DFT results

1. Y3MgIn2 (Cmmm): r2SCAN meta-GGA shear modulus 32.0 GPa, tensile modulus 80.9 GPa, transverse contraction ratio 0.27, D<sub>calc</sub> 5.40 g/cm3, incompressibility K 57.4 GPa, elastic anisotropy index Aᵁ 2.6